First-principles data

C15H16BrNO4 (P21) | r²SCAN+rVV10 | electron effective mass m* 3.20 m0
Cu3ZrTe4 (P-43m) | r²SCAN+rVV10 | 3d orbital population per Cu atom (occupied states) 9.7 | E_F-referenced center of mass of the occupied Cu 3d partial DOS -2.33 eV | 4d orbital population per Zr atom (occupied states) 3.1 | E_F-referenced center of mass of the occupied Zr 4d partial DOS -2.17 eV | 5s orbital population per Te atom (occupied states) 1.8 | E_F-referenced center of mass of the occupied Te 5s partial DOS -10.89 eV